{"formula": "clean monoclinic ZrO2(-111) surface", "case": "surface Zr atom (bonded to 6 O, and to Cl of the adsorbate; 1.3 Å below the adsorbate-free surface's top heavy atom; one of 3 alike) beside reacted SOCl2 (split into ClOS (on O and Zr) and Cl (on Zr)), coverage 0.75 per nm²", "xc": "HSE06 ΔSCF on r²SCAN+rVV10 geometries", "remark": "its lab check passed, but had no case like this; other products may be lower; less sure for a transition metal in a compound", "ΔE_B(Zr 3d5/2) relative to the substrate line [eV]": 0.06}